Calculated properties

Mg4NiSTe4 [No. 82] / PET-OMat-S (machine-learned potential) / V/N 30 Å³/atom
Y5Ge3 [No. 193] / DFT-r2SCAN / V/N 25 Å³/atom
CaMg2P2 [No. 139] / DFT-HSE06 / V/N 21 Å³/atom
SrLu2HfO6 [R-3] / DFT-PBEsol / V/N 15 Å³/atom
Ti4MoCo3 [P4/mmm] / DFT-r2SCAN / V/N 14 Å³/atom
C6H4Br2O2S [No. 7] / r2SCAN+D3(BJ) / V/N 14 Å³/atom
Pb3SnS4 [C2/c] / DFT-PBEsol / V/N 25 Å³/atom
TiFe2Al [No. 123], under biaxial strain of -2.25% in the (100) plane / PET-OMat-S (machine-learned potential) / V/N 12 Å³/atom